Calculations on orthorhombic Tl₂Ag₂ZrS₄ (C222, #21) with r2SCAN+rVV10 yield a formation energy of -0.75 eV/atom.